| crystal | space group | case | method | remark | result |
|---|---|---|---|---|---|
| KNaLi2Te2 | Pmma | SL with (m, n) = (1, 1) | DFT-LDA | - | mean electron mass 0.23 electron masses |
| HfTiNb2N4 | P2/m | - | r2SCAN meta-GGA | - | mean distance from Nb to its 6 nearest neighbours 2.237 Å |
| ThPS | P4/nmm | - | r2SCAN meta-GGA | doubtful: the cells may differ in a second way, such as a distortion that only some of them made, so their differences needn't come from the stated change | density of states within about 0.4 eV of the Fermi level 0.302 states/eV per atom |
| TaNbC | P3m1 | - | DFT (PBE) | - | lattice constant a 3.129 Å; lattice constant c 4.974 Å; density 11.26 g/cm³; mean distance to the nearest neighbour 2.196 Å; mean distance from Ta to its 3 nearest neighbours 2.194 Å |
| ordered PdGe0.5Si0.5 | Pmc2_1 | - | PET-OMAD-S (machine-learned potential) | - | energy of formation -0.56 eV per atom |
| AlGaNP | Pm | SL with (m, n) = (1, 1) | DFT (PBEsol) | doubtful: it includes the strain energy of another functional's geometry | energy of formation -0.47 eV per atom |
| InAlO3 | P6_3/mmc | - | DFT (PBEsol) | - | density 5.767 g/cm³; mean distance to the nearest neighbour 1.940 Å; lattice constant a 3.256 Å; lattice constant c 11.91 Å; mean distance from Al to its 5 nearest neighbours 1.881 Å |
| ordered Cs0.5Rb0.5Br | P4/mmm | SL with (m, n) = (3, 3) | DFT (PBE) | - | mean electron mass 0.36 electron masses |
| ZnCdHg2S4 | Pm | 3 + 3 superlattice | Stillinger-Weber (force field) | - | volume 23.6 Å³ per atom |
| Cd4SSe2Te | Pmmm | - | LAK | doubtful: it includes the strain energy of another functional's geometry | energy of formation -0.58 eV per atom |
| HfZrSn2S6Se2 | P3m1 | SL with (m, n) = (2, 2) | PBE+D3(BJ) | - | energy of formation -1.01 eV per atom |
| ZrMoN2 | P-6m2 | - | DFT (PBEsol) | - | density of states within about 0.4 eV of the Fermi level 0.431 states/eV per atom |
| CsRbSnCl6 | F-43m | SL with (m, n) = (1, 1) | DFT (PBEsol) | - | density 3.414 g/cm³; mean distance to the nearest neighbour 2.709 Å; lattice constant a 10.23 Å; mean distance from Rb to its 12 nearest neighbours 3.617 Å; mean distance from Cs to its 12 nearest neighbours 3.617 Å |
| ordered Si0.5Sn0.25Ge0.25 | Pmm2 | SL with (m, n) = (2, 2) | DFT (PBEsol) | - | density of states within about 0.4 eV of the Fermi level 0.093 states/eV per atom |
| ordered Si0.5Ge0.5 | Pmma | SL with (m, n) = (2, 2) | DFT (PBE) | - | bulk modulus 75 GPa |
| In2Ga2PAs3 | R3m | - | DFT (PBE) | - | volume 25.9 Å³ per atom |
| AlInGaSb3 | P-4m2 | SL with (m, n) = (1, 1) | MACE-MPA-0 (machine-learned potential) | - | shear modulus (Hill average) 22.30 GPa; Young's modulus (Hill average) 57.79 GPa; Poisson's ratio (Hill average) 0.296; Vickers hardness (empirical estimate) 3.368 GPa; longitudinal speed of sound in a polycrystal 3.914 km/s; transverse speed of sound in a polycrystal 2.108 km/s |
| ordered TaAs0.25P0.75 | Cm | - | DFT (PBE) | - | mean distance from Ta to its 6 nearest neighbours 2.563 Å |
| WSeS | P-6m2 | SL with (m, n) = (4, 4) | GFN1-xTB (tight binding) | - | hole mass (harmonic mean over directions) 0.723 m_e |
| GeBiSbTe4 | - | sheet | rev-vdW-DF2 | - | computed smallest direct gap 0.616 eV |
| SnPtS4 | C2/m | - | rev-vdW-DF2 | doubtful | hole mass (harmonic mean over directions) 0.509 m_e |
| Ru2ZnGe | P4/mmm | - | r2SCAN meta-GGA | - | volume 13.5 Å³ per atom |
| HfSSe | - | atomically thin sheet, 180°-twisted bilayer, S-on-S stacking | PBE+D3(BJ) | - | binding energy of the two layers 0.365 J/m² |
| ordered MoS0.5Se1.5 | P3m1 | - | DFT-LDA | - | volume 18.8 Å³ per atom |
| Na2TaNbO6 | Pmm2 | SL with (m, n) = (1, 1) | DFT (PBEsol) | - | volume 12.3 Å³ per atom |
| ordered ZnSe0.5Te0.5 | P3m1 | - | r2SCAN meta-GGA | doubtful: it includes the strain energy of another functional's geometry | energy of formation -0.67 eV per atom |
| InGaAlAs2Sb | Pmm2 | SL with (m, n) = (1, 1) | DFT (PBE) | - | energy of formation -0.24 eV per atom |
| CaMgAsBr | Pmm2 | - | PET-OMat-S (machine-learned potential) | - | volume 33.4 Å³ per atom |
| NaLiTaNbO6 | R3 | SL with (m, n) = (2, 2) | DFT (PBEsol) | doubtful: the result may have an error that comes from the set-up or the analysis | mean electron mass 1.00 electron masses |
| InGaSeTe | - | atomically thin sheet, parallel-stacked bilayer, Se on top of Te | PBE+D3(BJ) | doubtful | ionization potential 4.90 eV |
| WTe2 | - | atomically thin sheet, 2L, θ = 0°, Te-over-hollow registry | DFT (PBE) | doubtful | ionization potential 4.61 eV |
| GeSe | - | atomically thin sheet, two monolayers in the same orientation, germanium above germanium | rev-vdW-DF2 | - | lattice constant a 3.650 Å; mean distance to the nearest neighbour 2.552 Å; height between the outermost atoms 6.057 Å; spacing of the two layers' centres 4.618 Å |